When the (010) surface of SrCuBiS3 (P21/m) (5.9 Å film) is calculated with PBEsol+D3(BJ), the EA is 3.56 eV.
When the (11-20) Mg2Se2Te3Zn3 surface (No. 160) (6.4 Å film) is calculated with HSE, the EA is 3.17 eV.
When CaGa2Mg5 (No. 71) is calculated with SevenNet-0 (machine-learned potential) (remark: doubtful: it relaxed to a cell whose proportions differ from the given one's by over 8%), the formation energy is -0.19 eV/atom.
We ran GGA-PBEsol on CuO2Sr (No. 65) and found that its elastic-constant Debye temperature TD is 489.8 K.